Simulation summary

PET-MAD-S 1.6 (machine-learned potential) run on V2Ru3In [P4/mmm] finished: lowest zone-center optical phonon frequency (negative if imaginary) = 82.56 cm^-1
r²SCAN+rVV10 run on MgSn2 [R32] (remark: doubtful: it includes the strain energy of another functional's geometry) finished: heat of formation = 0.04 eV atom⁻¹